Calculated properties

| crystal | space group | case | method | remark | isotropic component of the ¹⁷⁷Hf hyperfine tensor [MHz] | dipolar ¹⁷⁷Hf hyperfine coupling constant T (A∥ = a$_{iso}$ + 2T) [MHz] |
|---|---|---|---|---|---|---|
| cubic Y2O3 | Ia-3 | F on O's site next to Hf on Y's site, charge -2, spin 1, on the Y site with 6 O at a mean 2.28 Å, about C1 symmetry, nucleus: Hf with 5 O at 2.09 to 2.24 Å, part of the defect, 3.72 Å from the atom with the most spin | HSE06 | hardly checked against measurements for such a metal; the isotropic part lacks core polarization | -8.38 | 4.10 |
| monoclinic HfO2 | P21/c | Y on Hf's site next to interstitial H, charge -1, spin 1/2, about C1 symmetry, nucleus: Hf with 7 O at 2.12 to 2.24 Å and 1 H at 2.33 Å, with the most spin | PBEsol on HSE06 geometries | hardly checked against measurements for such a metal; this charge is never the stable one; the orbital term is left out, and may be large; the isotropic part lacks core polarization | 3.69 | 6.60 |
| hafnon (hafnium orthosilicate) | - | $\mathrm{V_{O}}$-$\mathrm{F_{O}}$, charge -2, spin 1/2, about Cs symmetry, nucleus: Hf with 7 O at 2.20 to 2.72 Å and 1 Si at 2.51 Å, with the most spin | PBEsol on HSE06 geometries | hardly checked against measurements for such a metal; the orbital term is left out, and may be large; the isotropic part lacks core polarization | -29.2 | -10.9 |
| HZO | Pc | $\mathrm{N_{O}}$-$\mathrm{Al_{Zr}}$, polar orthorhombic phase, Hf and Zr in alternate (001) planes, charge +3, spin 1/2, on the O site with 1 Hf and 2 Zr at a mean 2.11 Å, about C1 symmetry, nucleus: Hf with 7 O at 2.06 to 2.30 Å, 3.1 Å from the atom with the most spin | HSE06 | the isotropic part lacks core polarization | 19.9 | 2.80 |
| beta-gallium(III) oxide | - | $\mathrm{Mg_{Ga}}$-$\mathrm{Hf_{Ga}}$, charge +1, spin 1/2, on the Ga site with 6 O at a mean 2.00 Å and the Ga site with 6 O at a mean 2.00 Å, about C1 symmetry, nucleus: Hf with 6 O at 1.97 to 2.18 Å, part of the defect, 4.8 Å from the atom with the most spin | HSE06 | the isotropic part lacks core polarization | -0.08 | 0.02 |
| alpha-quartz SiO2 | P3221 | Hf on Si's site next to N on O's site, charge +2, spin 1/2, about C1 symmetry, nucleus: Hf with 5 O at 1.87 to 2.47 Å and 1 N at 2.15 Å, part of the defect, 2.15 Å from the atom with the most spin | DD-PBE0 on HSE06 geometries | the isotropic part lacks core polarization | -28.8 | 1.87 |